Computed values

formula & space group & system & theory & isotropic Eliashberg T_c (r2SCAN, SOC-corrected where applicable) [K] & anisotropic Eliashberg T_c (r2SCAN, with any spin-orbit correction) [K] & λ_ep (r2SCAN, with any SOC correction) & r2SCAN logarithmically averaged phonon energy ħω_log, with the spin-orbit coupling correction if any [meV] & electronic heat capacity coefficient calculated with r2SCAN, after any correction for spin-orbit interaction [mJ/(mol K²)] & clean-limit London penetration depth (r2SCAN, with any spin-orbit correction) [nm] \\
\hline
HfRhSi & P-62m & spin-orbit: if heavy & Eliashberg theory (on r2SCAN's linear response, with PBEsol's spin-orbit correction) & 1.3 & 1.6 & 0.51 & 15.4 & 6.08 & 86 \\